Calculated properties

orthorhombic DyGaSn (space group Cmcm), (130) surface | DFT-r2SCAN | work function Φ: 4.1 eV
tetragonal Na4Pd2O (space group P4/nmm) | phonons alone in PBEsol, at 300 K | electron mean free path λ (300 K): 22.6 nm
RbLi2I3 (space group Pmn21) | r2SCAN+rVV10, at 0 K, by one route | P_s: 14.3 μC cm⁻²
rhombohedral LaCo4Sn3Sb9 (space group R3) | r2SCAN+rVV10 | E_form: -0.3 eV/atom